Computed values

According to r2SCAN, the La$_{2}$O (0001) surface (No. 166) has an electron work function of 3.36 eV.
At the r2SCAN level, the InY$_{2}$Ge$_{2}$ (310) surface (No. 127) shows an electron work function of 3.54 eV.
At the r2SCAN level, the ScGe$_{2}$ (021) surface (No. 63) shows an electron work function of 4.70 eV.
According to r2SCAN, the (01-12) surface of In2Te (P-3m1) has an electron work function of 3.72 eV.